1. AuCoNa2O4 [Amm2], (010)-oriented surface, 9.0 Å thick layer: r2SCAN+rVV10 (remark: not the ground state) electron affinity χ 4.01 eV
2. As4Mg2SiSn [I-4], (100)-oriented surface, 9.0 Å thick layer: HISS electron affinity χ 3.62 eV
3. GeN2Sr [I-42d], (110)-oriented surface, 8.0 Å thick layer: TASK electron affinity χ 0.77 eV
4. Br3CaCs [Cmcm], (100)-oriented surface, 4.3 Å thick layer: DFT-HSE06 electron affinity χ 2.30 eV
5. O4SrW [P2/c], (010)-oriented surface, 11.6 Å thick layer: HISS electron affinity χ 2.56 eV
6. Sc2Te3 [C2/m], (010)-oriented surface, 18.2 Å thick layer: DFT-r2SCAN electron affinity χ 4.46 eV
7. SrH4N2 [I41/amd], (110) surface, 9.6 Å film: DFT-PBEsol electron affinity χ 1.87 eV
8. CdHg2Se3 [Cc], (010)-oriented surface, 19.5 Å thick layer: DFT-r2SCAN electron affinity χ 5.06 eV
9. Cs2I3K [P-3m1], (11-20)-oriented surface, 10.5 Å thick layer: HSE12s electron affinity χ 1.52 eV
10. Hg3Zn2SeTe4 [Imm2], (010) surface, 8.9 Å film: r2SCAN+D4 electron affinity χ 4.12 eV
11. La2N3OTa [Immm], (100)-oriented surface, 5.9 Å thick layer: HISS electron affinity χ 1.73 eV
12. AgO8ScTe2 [Cmmm], (010)-oriented surface, 10.7 Å thick layer: DFT-HSE06 electron affinity χ 5.53 eV
13. Bi2Se3 [R-3c], (0001)-oriented surface, 9.7 Å thick layer: DFT (LDA) electron affinity χ 4.24 eV
14. orthorhombic SrSnO3 [Pnma], (001) surface, 11.4 Å film: DFT-r2SCAN electron affinity χ 4.32 eV
15. Ga3InN2Sb2 [Cm], (010)-oriented surface, 9.5 Å thick layer: r2SCAN+SOC electron affinity χ 4.17 eV
16. SrAl2TiO6 [C2/c], (100) surface, 7.8 Å film: DFT-PBEsol electron affinity χ 2.48 eV